Calculated properties

cadmium telluride in F-43m (in shear on (001) along [110], other stresses relaxed) was studied in DFT (r2SCAN) (remark: on a coarse k-mesh that may miss the band edges), where its band gap at the r2SCAN maximum stress equals 0.78 eV. Within DFT (r2SCAN), gallium(III) oxide in R-3c (corundum-type structure, in shear on (0001) along [1-100], other stresses relaxed) (remark: on a k-mesh that may miss the band edges) is found to have a calculated E_g at 14.9% strain in shear of 3.16 eV, a calculated E_g at 15.8% strain in shear of 3.12 eV, a calculated E_g at 17.5% strain in shear of 3.03 eV, a calculated E_g at 21% strain in shear of 2.84 eV, a calculated E_g at 24.5% strain in shear of 2.67 eV and a calculated E_g at 28% strain in shear of 2.52 eV.